Simulation summary

We ran r2SCAN on Na2H4Te2O7 (space group P-1) and found that its electron effective mass is 2.50 m_e.
When Y₂CoPd (space group P4/mmm, no. 123) is calculated with r2SCAN, the colour CIELAB (L*) is 75, the colour CIELAB (a*) is 1, the colour CIELAB (b*) is 1 and the colour CIELAB (C*) is 2.
We ran r2SCAN on La2PdPtGe4 (space group Amm2) and found that its elastic constant (C44) is 53.1 GPa, its elastic constant (C55) is 51.9 GPa and its elastic constant (C66) is 39.1 GPa.
When TiRh₃Zn₂ (space group P4/mmm, no. 123) is calculated with r2SCAN, the interband ε2 (0.5 eV) is 65, the interband ε2 (0.75 eV) is 36, the interband ε2 (1 eV) is 32, the interband ε2 (1.25 eV) is 26, the interband ε2 (1.5 eV) is 25 and the interband ε2 (2 eV) is 19.
We ran r2SCAN on Sc₃Pd₂Cu (space group P3̄m1, no. 164) and found that its states at the Fermi level is 0.67 per eV per atom.
When Sc₃Ag₉Zn₂ (space group Immm, no. 71) is calculated with r2SCAN, the reflectance (450 nm) is 48 %, the reflectance (550 nm) is 55 %, the reflectance (633 nm) is 65 % and the reflectance (650 nm) is 66 %.
When DyMoB₄ (space group Pbam, no. 55) is calculated with r2SCAN, the field gradient Vzz (Mo) is -2.91 ×10²¹ V/m², the field gradient's asymmetry (Mo) is 0.39, the quadrupole coupling size (Mo) is 1.55 MHz and the highest NQR line (Mo) is 0.451 MHz.
When MnPaReO₆ (space group P3̄1c, no. 163) is calculated with r2SCAN+U, the sizes of spin moments (with spin-orbit coupling, Mn) is 4.22 μB, the sizes of spin moments (with spin-orbit coupling, Re) is 0.74 μB and the net spin moment (with spin-orbit coupling) is 3.06 μB per formula unit.
When InGaAl₂Br₈ (space group P3̄m1, no. 164) is calculated with r2SCAN+rVV10, the distance to the next valence band is 0.46 eV.
When TaNbMo (space group Fmm2) is calculated with r2SCAN, the states at the Fermi level is 0.86 per eV per atom.
When Ce₂PoO₂ (space group I4/mmm, no. 139) is calculated with r2SCAN shifted to the HSE06 gap, the refractive index at 589 nm (across c) is 2.68 and the refractive index at 589 nm (along c) is 2.59.
We ran r2SCAN on Pd₆BP (space group R3̄, no. 148) and found that its bulk modulus is 161 GPa.
We ran r2SCAN + SOC on InAl4Sb5 (space group Imm2) and found that its r2SCAN gap with the coupling is 1.15 eV.
We ran r2SCAN on TiNi₃Pt₄ (space group I4/mmm, no. 139) and found that its states at Fermi level with spin-orbit coupling is 1.00 per eV per atom and its cohesive energy with spin-orbit coupling is 5.33 eV/atom.
When Ce6PuCoSn2 (space group Fm-3m) is calculated with r2SCAN, the calculated band gap with spin-orbit coupling is 0.00 eV.
When AmZnPO (space group R-3m) is calculated with r2SCAN, the volume is 17.3 Å³/atom.
When C₂H₆OSe (space group P1̄, no. 2) is calculated with r2SCAN+rVV10, the hole mass (at 6° from [1−1−1]) is 5.0 m_e, the hole mass (at 11° from [101]) is 5.8 m_e and the hole mass (at 20° from [110]) is 9.8 m_e.
We ran r2SCAN on V2CoSi (space group Ama2) and found that its magnetic moment is 0.23 μB/atom.
When Cs₂CO₃ (space group P6₃/mmc, no. 194) is calculated with r2SCAN, the energy above hull is 14 meV/atom, the cohesive energy is 4.78 eV/atom and the density is 4.19 g/cm³. When Cs2CO3 (P21/c) is measured, the density is 4.24 g/cm³.
When SnSe₅ (space group C2/m, no. 12) is calculated with r2SCAN+rVV10, the electron mass (normal to the ab plane) is 0.21 m_e, the electron mass (along b) is 0.38 m_e and the electron mass (along a) is 0.44 m_e.
When RbCaErBr₆ (space group P3̄1c, no. 163) is calculated with r2SCAN+rVV10 shifted to the HSE06 gap, the refractive index at long wavelengths is 1.72, the electronic permittivity is 2.95, the refractive index at 589 nm is 1.75, the birefringence at long wavelengths is 0.008, the birefringence at 589 nm is 0.008 and the Abbe number is 34.
We ran r2SCAN on Pt₉CuIn₂ (space group P4/mmm, no. 123) and found that its interband ε2 (3 eV) is 14 and its interband ε2 (5 eV) is 5.8.
When EuAsO₂I (space group P2₁/m, no. 11) is calculated with r2SCAN, the electron mass (along b) is 0.39 m_e, the electron mass (at 5° from [10−1]) is 1.4 m_e and the electron mass (at 7° from [101]) is 7.1 m_e.
When SrCuInTe₃ (space group P2₁/m, no. 11) is calculated with r2SCAN+rVV10, the shear modulus is 21.3 GPa, the Young's modulus is 54.3 GPa, the Poisson ratio is 0.27, the density is 6.04 g/cm³, the hydrostatic bulk modulus is 39.2 GPa and the universal anisotropy index is 0.44.
We ran r2SCAN on Sr₂Fe₂P₂N (space group C2/m, no. 12) and found that its magnetic moment is 0.00 μB/atom.
When CaTiS₃ (space group Pnma, no. 62) is calculated with r2SCAN, the distance to the next valence band is 0.03 eV.
When HfCo₂Si₂ (space group I4/mmm, no. 139) is calculated with r2SCAN, the mean interband ε2 from 800 to 2500 nm is 28.
When Sr₃Mg₇Ag₂ (space group R3̄m, no. 166) is calculated with r2SCAN, the nearest neighbours (Mg–Ag) is 2.85 Å, the nearest neighbours (Mg–Mg) is 3.15 Å, the nearest neighbours (Sr–Ag) is 3.64 Å and the nearest neighbours (Sr–Mg) is 3.70 Å.
We ran r2SCAN on Ca3Cr2H12 (space group P-3m1) and found that its mean Bader basin volume (Ca) is 13.6 Å³, its mean Bader basin volume (Cr) is 10.9 Å³ and its mean Bader basin volume (H) is 9.4 Å³.
We ran r2SCAN+U+rVV10 shifted to the HSE06 gap on TlFe2PdCl8 (space group C2/m) and found that its onset of direct absorption at 10 per μm is 1.81 eV and its efficiency of an ideal solar cell 0.5 μm thick by direct absorption is 30.0 %.
We ran r2SCAN on Eu2VSbO7 (space group Ima2) and found that its states at the Fermi level is 0.92 per eV per atom.
We ran r2SCAN on Sc2MgPd4Ga (space group P4/mmm) (remark: metallic, and in good metals electrons carry most of the heat) and found that its bulk over shear modulus is 3.64, its longitudinal sound speed is 4.70 km/s, its transverse sound speed is 2.11 km/s, its mean sound speed is 2.38 km/s, its Debye temperature is 279 K and its minimum lattice thermal conductivity is 0.77 W/(m K).